Task: estimate the rev-vdW-DF2 result for H₂ adsorbate on D0₂₃-type ZrAl₃(110), Al termination (remark: this method missed its lab check on binding energies).
Answer: harmonic-oscillator adsorption free energy at 10 Pa, 200 °C 0.63 eV, harmonic-oscillator adsorption free energy at 10 Pa, 300 °C 0.76 eV and harmonic-oscillator adsorption free energy at 10 Pa, 400 °C 0.89 eV